First-principles data

rev-vdW-DF2 predicts that SiH2N(C(CH3)(NCH(CH3)2))(CH(CH3)2) adsorbed on Co/Si-terminated CoSi2(110) has a N-Si bond length within the adsorbate of 1.89 Å and a longest Si-H bond length within the adsorbate of 1.50 Å.

rev-vdW-DF2 gives SiCl2N(C(CH3)(NCH3))(CH3) adsorbed on Ni/Si-terminated NiSi(010) (axes b < a < c) a N-Si bond length within the adsorbate of 1.81 Å and a longest Si-Cl bond length within the adsorbate of 2.13 Å.

rev-vdW-DF2 predicts that SiH2N(C(CH3)(NCH3))(CH3) on a (0001)-oriented Ru surface (remark: some starts fell apart, so it may be short-lived) has a N-Si bond length within the adsorbate of 1.85 Å and a longest Si-H bond length within the adsorbate of 1.78 Å.